DFT results

Crystal, Case, Functional, Remark, d(Cr–O) at the TS (bond formed) [Å], "TS bond distance H-O, shorter of the two bonds formed in the reaction [Å]", "TS bond distance H-O, longer of the two bonds formed in the reaction [Å]", TS bond length of the shorter of the two O–H bonds that are cleaved [Å], "Transition-state interatomic distance of the O–H bond broken in the reaction, larger of two values [Å]", TS bond length of the shorter of the two Cr–O bonds that are cleaved [Å]
α-cristobalite SiO2(101) terminated by 4.9 non-geminal single silanol groups per nm², "reaction O-Cr(acac)2* + H2O → O-Cr(OH)(acac)* + Hacac (co-reactant's ligand exchange; following O-H* + Cr(acac)3 → O-Cr(acac)2* + Hacac; the grafted Cr is bonded to one O and one OH of the surface), lateral cell area of 1.63 nm²", r2SCAN+rVV10, the saddle may be that of another motion, 1.95, 0.98, 1.02, 1.51, 2.87, 1.99